First-principles data

Compound & System & Method & Remark & Saddle-point energy with respect to the gaseous reactant [eV] \\
\hline
HCOOH* dissociation to COOH* + H* on F/Mo(110) with 7.1 F atoms/nm² & in-plane cell area 1.12 nm² & optB88-vdW//rev-vdW-DF2 & the same calculation in rev-vdW-DF2 missed its lab check on clean surfaces' barriers; the barrier may be too high, as the path starts above the reactants' lowest state; the layer rearranges into a higher form than its reference, and a lower one may exist; any barrier to entering the layer is left out & -0.74 \\